DFT results

Task: estimate the DFT-PBEsol result for PdCu5 (C2/m) (remark: doubtful: it includes the strain energy of another functional's geometry).
Answer: formation energy per atom -0.04 eV atom⁻¹

Q: What does PET-OMat-S+D3(BJ) (machine-learned potential) give for a sheet of ZrPI (P3m1) (1 layer)?
A: The formation energy per atom is -0.82 eV atom⁻¹.

Task: estimate the PET-MAD-S 1.6 (machine-learned potential) result for PbGe2C (P-6m2).
Answer: formation energy per atom 0.63 eV atom⁻¹

Q: What does DFT-r2SCAN give for NaLiMgMn3O8 (R3m) (remark: doubtful: it includes the strain energy of another functional's geometry)?
A: The formation energy per atom is -2.21 eV atom⁻¹.

Q: What does PET-OMat-S (machine-learned potential) give for GeSiC (P3m1)?
A: The formation energy per atom is 0.37 eV atom⁻¹.

Q: What does PET-MAD-S 1.6 (machine-learned potential) give for GaAl4P3As2 (Imm2)?
A: The formation energy per atom is -0.64 eV atom⁻¹.

Task: estimate the DFT-PBEsol result for B3P2N (Cmc21).
Answer: formation energy per atom -0.46 eV atom⁻¹

Task: estimate the PET-MAD-S 1.6 (machine-learned potential) result for a 2D slab of Mg3Br5Cl.
Answer: formation energy per atom -1.88 eV atom⁻¹

Task: estimate the rVV10 result for MgSn3O4 (Amm2).
Answer: formation energy per atom -1.68 eV atom⁻¹

Task: estimate the DFT-PBE result for Si3GeN4O2 (P1).
Answer: formation energy per atom -1.33 eV atom⁻¹

Task: estimate the DFT-PBE result for Ga5AlP3As3 (Pm) (remark: doubtful: it includes the strain energy of another functional's geometry).
Answer: formation energy per atom -0.39 eV atom⁻¹

Task: estimate the PET-OMat-S (machine-learned potential) result for PbSn2SSe2 (P-3m1).
Answer: formation energy per atom -0.47 eV atom⁻¹

Q: What does RPBE give for rock-salt SrTe (remark: doubtful: it includes the strain energy of another functional's geometry)?
A: The formation energy per atom is -1.74 eV atom⁻¹.

Q: What does MACE-MPA-0+D3(BJ) (machine-learned potential) give for a 2D slab of Hf2ZrS6 (C2/m) (1-layer slab)?
A: The formation energy per atom is -1.58 eV atom⁻¹.

Task: estimate the revPBE result for Na2Li2Se3S (P3m1).
Answer: formation energy per atom -0.85 eV atom⁻¹

Q: What does PET-OMat-S (machine-learned potential) give for Hf3Zr3N4 (Cm)?
A: The formation energy per atom is -1.43 eV atom⁻¹.

Task: estimate the rev-vdW-DF2 result for Sc2InN3 (Immm) (remark: doubtful: it includes the strain energy of another functional's geometry).
Answer: formation energy per atom -1.32 eV atom⁻¹

Task: estimate the DFT-PBEsol result for TaNbCN (P-6).
Answer: formation energy per atom -0.79 eV atom⁻¹

Task: estimate the DFT-r2SCAN result for LaSi2TaO8 (I-4m2).
Answer: formation energy per atom -3.08 eV atom⁻¹

In experiments on NbN (phase not stated), the formation enthalpy is -235.1 kJ/mol, or -1.218 eV/atom (298 K).
Q: What does SevenNet-0 (machine-learned potential) give for delta′-NbN?
A: The formation energy per atom is -1.00 eV atom⁻¹.

Q: What does SevenNet-0 (machine-learned potential) give for Sn3Si4Ge (R3)?
A: The formation energy per atom is 0.28 eV atom⁻¹.

Measurements on Rb2SnCl6 (Fm-3m) find a formation enthalpy of -1529 kJ/mol (single crystal, 298 K).
Task: estimate the DFT-r2SCAN result for vacancy-ordered double perovskite Rb2SnCl6.
Answer: formation energy per atom -1.74 eV atom⁻¹

Q: What does MACE-MPA-0 (machine-learned potential) give for FeNiB2 (Pmc21)?
A: The formation energy per atom is -0.27 eV atom⁻¹.

Task: estimate the SevenNet-0 (machine-learned potential) result for La4BiSb (I4mm).
Answer: formation energy per atom -0.83 eV atom⁻¹

Task: estimate the DFT-PBEsol result for Y3BiO4Se2 (Amm2).
Answer: formation energy per atom -2.63 eV atom⁻¹

Task: estimate the PBE+D3(BJ) result for InCu3O2 (R-3m) (remark: doubtful: it includes the strain energy of another functional's geometry).
Answer: formation energy per atom -0.37 eV atom⁻¹

Task: estimate the PET-OMAD-S (machine-learned potential) result for LaScGe2Si2 (P2).
Answer: formation energy per atom -0.49 eV atom⁻¹

Q: What does DFT-PBE give for Cd3ZnSe2Te2 (P3m1)?
A: The formation energy per atom is -0.51 eV atom⁻¹.

Task: estimate the DFT-PBE result for Hf2ZrTiO8 (C222).
Answer: formation energy per atom -3.40 eV atom⁻¹

Task: estimate the DFT-PBEsol result for delafossite AgAlO2 (R-3m).
Answer: formation energy per atom -2.06 eV atom⁻¹

Task: estimate the DFT-PBE result for TaNbN2 (Imm2) (remark: doubtful: it includes the strain energy of another functional's geometry).
Answer: formation energy per atom -1.20 eV atom⁻¹

Task: estimate the DFT-PBE result for MnPO4 (Cmcm).
Answer: formation energy per atom -1.99 eV atom⁻¹